## Nb4CN (space group P21/m)
r2SCAN results
mean distance from Nb to its 3 nearest neighbours: 2.183 Å

## monoclinic Ta<sub>5</sub>Nb<sub>3</sub>C<sub>2</sub>N<sub>2</sub> (space group Pm, No. 6)
r2SCAN results
mean distance from Nb to its 3 nearest neighbours: 2.194 Å
mean distance from Ta to its 3 nearest neighbours: 2.173 Å